Simulation summary

[TASK] C vacancy near the interface of SiO2 on 4H-SiC(1-100), distance to interface 1: 5.6 Å, within 4H-SiC, site coordination: 4 Si (remark: one site in one model; the same calculation in HSE06 missed its lab check): (+2/+1) charge transition level above the VBM of 4H-SiC = 1.30 eV, (+1/0) charge transition level above the VBM of 4H-SiC = 1.46 eV